Simulation summary

When the reaction Ta(NH3)Cp(CO)2* → TaCp(CO)2* + NH3* on N-terminated ε-TaN(10-11) is calculated with r²SCAN+rVV10//rev-vdW-DF2 (remark: the same calculation in rev-vdW-DF2 missed its lab check; a bond is so stretched that an adsorbate may be little more than its pieces; a pose with a barely broken bond is lower; the barrier may be far too high, as the path may not begin at the reactant's lowest pose; only an estimate, as no saddle converged), the activation barrier from the adsorbed reactant is 0.31 eV.
We ran r²SCAN+rVV10//rev-vdW-DF2 on MoH* + * → Mo* + H* on Mo(111), with * a surface site (remark: the same calculation in rev-vdW-DF2 missed its lab check) and found that its activation barrier from the adsorbed reactant is 0.28 eV.
We ran rev-vdW-DF2 on the reaction Pt(MeCp)(CH3)3* → Pt(MeCp)(CH3)2* + CH3* on Si-terminated PtSi(011) (axes b < a < c) (remark: this method missed its lab check) and found that its activation barrier from the adsorbed reactant is 0.60 eV and its energy of the transition state relative to the gas-phase reactant is -0.42 eV.
When the elementary step Al(CH₃)₂F* + * → Al(CH₃)₂* + F* on RuAl(100) with Al termination is calculated with rev-vdW-DF2 (remark: this method missed its lab check), the activation barrier from the adsorbed reactant is 1.01 eV and the energy of the transition state relative to the gas-phase reactant is -0.90 eV.
When the reaction CH3C(C)NCHC* → CH2C(C)NCHC* + H* on Ni(111) is calculated with RPBE//rev-vdW-DF2, the activation barrier from the adsorbed reactant is 1.68 eV.
We ran RPBE//rev-vdW-DF2 on the reaction PH* → H* + P* on Ni/Si-terminated NiSi(010) (axes b < a < c) and found that its activation barrier from the adsorbed reactant is 0.17 eV.
We ran r²SCAN+rVV10//rev-vdW-DF2 on AlH₃Cl* dissociation to AlH₂Cl* + H* on the (110) face of the γ phase of TiAl, Al-terminated (remark: the same calculation in rev-vdW-DF2 missed its lab check; a bond is so stretched that an adsorbate may be little more than its pieces; the slab's lower magnetic state isn't used) and found that its activation barrier from the adsorbed reactant is 0.13 eV.
When CH₃C(CH)CHC(CH₃)CH₂O(ads) → CH₃C(C)CHC(CH₃)CH₂O(ads) + H(ads) on the Ru(101̄1) surface is calculated with RPBE//rev-vdW-DF2, the activation barrier from the adsorbed reactant is 0.43 eV.
We ran optB88-vdW//rev-vdW-DF2 on SiClI* -> SiI* + Cl* on RhSi(011) with the MnP structure, Si-terminated, in the b < a < c setting (remark: the same calculation in rev-vdW-DF2 missed its lab check) and found that its activation barrier from the adsorbed reactant is 0.35 eV.
When the reaction CH3C(CH2)CH2* → CH3C(CH)CH2* + H* on N/Ti-terminated TiN(100) is calculated with r²SCAN+rVV10//rev-vdW-DF2 (remark: the same calculation in rev-vdW-DF2 missed its lab check), the activation barrier from the adsorbed reactant is 2.02 eV.
When CH₂OH(ads) → HCHO(ads) + H(ads) on the Ir(211) surface is calculated with RPBE//rev-vdW-DF2, the activation barrier from the adsorbed reactant is 0.69 eV.
We ran optB88-vdW//rev-vdW-DF2 on the reaction SiClI* → SiI* + Cl* on Co/Si-terminated CoSi(100) (remark: the same calculation in rev-vdW-DF2 missed its lab check) and found that its activation barrier from the adsorbed reactant is 0.24 eV.